DFT results

We ran rev-vdW-DF2//r2SCAN+rVV10 on the reaction Ru(EtCp)2 → C14H17Ru* + H* (by C-H scission; Ru(EtCp)2 = bis(ethylcyclopentadienyl)ruthenium) at a full inhibitor layer of bis(dimethylamino)dimethylsilane (bound by SiMe2(NMe2)2 → SiC6H17N2* + ½ H2; 2.0 per nm²) on clean Mo(110) (1.54 nm² of surface per supercell) (remark: not checked against measurements; the inhibitors move aside, over an unknown barrier) and found that its reaction energy (from the separated reactants to the adsorbed products) is -0.67 eV.
We ran r2SCAN+rVV10//rev-vdW-DF2 on the decomposition of surface-bound CH₃C(CH₂)C(CH₂)(CH₃)O to surface-bound CH₃C(CH₂)(O)C(CH₂)CH₂ and hydrogen adatom on Ru(101̄1) (remark: not checked against measurements) and found that its reaction energy (each species adsorbed separately) is -0.60 eV.